Relaxed structures from a DFT study of the aqueous equilibrium [Ag(C2H7NO)(H2O)]⁺ + C2H7NO ⇌ [Ag(C2H7NO)2]⁺ + H2O; ligand, in any protonation state: ethanolamine

They can include metastable forms and fragments. Learned potentials proposed many of the starting structures.

A dissolved species (1 Ag, 4 C, 14 H, 2 N and 2 O atoms, charge +1, singlet), relaxed in B3LYP-D4 in a continuum of water:
23
pbc="F F F"
Ag -1.084 -0.785 -0.24
N 0.133 -2.108 -1.431
C 1.181 -1.449 -2.244
C 2.101 -0.566 -1.416
O 1.447 0.569 -0.842
H -0.48 -2.65 -2.045
H 0.567 -2.792 -0.804
H 0.686 -0.847 -3.021
H 1.803 -2.206 -2.751
H 2.939 -0.236 -2.052
H 2.519 -1.134 -0.571
N -2.286 0.584 0.909
C -1.729 1.079 2.191
C -0.34 1.687 2.048
O 0.677 0.719 1.808
H -2.495 1.383 0.303
H -3.188 0.136 1.086
H -1.689 0.235 2.896
H -2.399 1.845 2.617
H -0.341 2.45 1.249
H -0.103 2.2 2.994
H 1.15 1.171 -1.543
H 0.927 0.714 0.859

A dissolved species (1 Ag, 4 C, 14 H, 2 N and 2 O atoms, charge +1, singlet), relaxed in B3LYP-D4 in a continuum of water:
23
pbc="F F F"
Ag 1.326 0.224 0.44
N 0.415 1.32 2.06
C -0.667 0.625 2.798
C -1.578 -0.186 1.886
O -2.219 0.603 0.888
H 1.121 1.649 2.722
H 0.037 2.165 1.623
H -1.263 1.362 3.362
H -0.205 -0.063 3.522
H -2.357 -0.654 2.51
H -1.001 -1 1.409
N 1.994 -0.903 -1.276
C 1.221 -0.655 -2.517
C -0.285 -0.686 -2.297
O -0.762 0.402 -1.499
H 2.985 -0.718 -1.448
H 1.937 -1.895 -1.032
H 1.514 0.329 -2.913
H 1.473 -1.411 -3.28
H -0.58 -1.605 -1.768
H -0.784 -0.681 -3.279
H -1.711 0.539 0.052
H -0.612 1.239 -1.966

A dissolved species (1 Ag, 4 C, 14 H, 2 N and 2 O atoms, charge +1, singlet), relaxed in B3LYP-D4 in a continuum of water:
23
pbc="F F F"
Ag 0.775 0.451 -1.15
N -0.528 -0.704 -2.417
C -0.937 -2.035 -1.908
C -1.519 -1.992 -0.501
O -0.538 -1.75 0.506
H -1.364 -0.138 -2.592
H -0.08 -0.815 -3.33
H -1.693 -2.475 -2.58
H -0.054 -2.692 -1.919
H -1.978 -2.974 -0.301
H -2.32 -1.235 -0.446
N 2.005 1.548 0.241
C 1.657 1.327 1.665
C 0.237 1.743 1.996
O -0.701 0.898 1.319
H 1.963 2.549 0.029
H 2.979 1.276 0.088
H 2.334 1.903 2.317
H 1.798 0.259 1.892
H 0.071 2.793 1.701
H 0.098 1.666 3.087
H -0.607 -0.827 0.832
H -1.6 1.225 1.471

A dissolved species with 12 outer waters (1 Ag, 4 C, 38 H, 2 N and 14 O atoms, charge +1, singlet), relaxed in B3LYP-D4 in a continuum of water:
59
pbc="F F F"
Ag -1.335 -1.354 0.092
N -0.168 -2.771 -1.027
C 0.946 -2.211 -1.821
C 1.842 -1.258 -1.04
O 1.163 -0.086 -0.581
H -0.813 -3.255 -1.661
H 0.2 -3.462 -0.359
H 0.521 -1.686 -2.689
H 1.584 -3.023 -2.21
H 2.685 -0.97 -1.69
H 2.254 -1.753 -0.148
N -2.333 0.172 1.222
C -1.737 0.554 2.52
C -0.309 1.068 2.413
O 0.643 0.061 2.05
H -2.38 1.001 0.615
H -3.301 -0.136 1.376
H -1.769 -0.317 3.192
H -2.337 1.355 2.987
H -0.251 1.899 1.693
H -0.01 1.454 3.399
H 0.575 0.294 -1.293
H 0.774 0.034 1.068
O 1.179 -4.318 1.179
H 0.84 -3.685 1.858
H 0.901 -5.191 1.494
O -1.984 2.52 -0.683
H -2.643 3.103 -1.086
H -1.266 3.119 -0.351
O 2.285 2.432 -0.402
H 2.003 1.49 -0.382
H 3.019 2.508 0.258
O -2.243 -3.262 -3.202
H -2.068 -2.328 -3.47
H -3.09 -3.229 -2.733
O -1.648 -0.705 -4.056
H -1.218 -0.038 -3.465
H -2.393 -0.24 -4.465
O 1.546 2.928 -3.014
H 1.979 2.824 -2.135
H 2.206 2.633 -3.659
O 4.181 2.548 1.564
H 5.07 2.288 1.277
H 3.864 1.802 2.134
O 3.118 0.549 3.105
H 2.231 0.339 2.719
H 3.61 -0.285 3.071
O -0.416 1.08 -2.394
H 0.226 1.743 -2.746
H -1.044 1.597 -1.83
O 0.241 -2.478 3.011
H -0.721 -2.574 3.078
H 0.373 -1.563 2.662
O 0.124 4.004 0.194
H 0.923 3.452 -0.005
H 0.247 4.818 -0.317
O -5.115 -0.884 1.782
H -5.711 -0.759 1.027
H -5.049 -1.848 1.874

A dissolved species with 12 outer waters (1 Ag, 4 C, 40 H, 2 N and 15 O atoms, charge +1, singlet), relaxed in B3LYP-D4 in a continuum of water:
62
pbc="F F F"
Ag -2.138 0.09 -1.771
N -0.886 -1.274 -2.863
C 0.081 -0.604 -3.762
C 1.12 0.213 -3.009
O 0.587 1.274 -2.213
H -1.472 -1.909 -3.408
H -0.375 -1.856 -2.186
H -0.477 0.035 -4.462
H 0.631 -1.353 -4.358
H 1.832 0.623 -3.745
H 1.682 -0.435 -2.322
N -3.244 1.596 -0.705
C -2.688 2.062 0.585
C -1.217 2.442 0.503
O -0.366 1.303 0.336
H -3.317 2.397 -1.346
H -4.198 1.261 -0.557
H -2.819 1.266 1.331
H -3.248 2.945 0.938
H -1.043 3.155 -0.319
H -0.937 2.937 1.446
H 0.14 1.954 -2.785
H 0.001 1.265 -0.582
O -1.124 -1.231 1.14
H -0.718 -1.335 2.03
H -0.927 -0.3 0.884
O 0.41 -1.324 3.454
H 0.876 -0.512 3.12
H 0.083 -1.101 4.338
O -2.988 3.989 -2.526
H -2.858 4.793 -1.998
H -3.675 4.226 -3.169
O 1.732 -4.585 0.735
H 1.044 -5.259 0.84
H 1.874 -4.215 1.647
O -0.669 3.089 -3.737
H -1.483 3.448 -3.308
H -0.127 3.866 -3.94
O 2.913 3.112 1.51
H 2.447 2.328 1.886
H 2.281 3.843 1.592
O 2.183 -3.45 3.155
H 1.548 -2.713 3.312
H 2.051 -4.075 3.903
O 0.842 -2.29 -0.521
H 1.122 -3.146 -0.118
H 0.123 -1.962 0.068
O -3.821 -1.714 0.842
H -3.951 -1.798 -0.114
H -2.855 -1.542 0.946
O 3.054 1.87 -1.001
H 2.979 2.398 -0.174
H 2.151 1.854 -1.385
O 2.975 -0.655 0.268
H 2.232 -1.196 -0.093
H 3.027 0.151 -0.295
O 1.604 0.753 2.175
H 2.174 0.196 1.584
H 0.856 0.991 1.576
O 1.877 -5.316 5.214
H 0.956 -5.6 5.329
H 2.133 -4.975 6.085
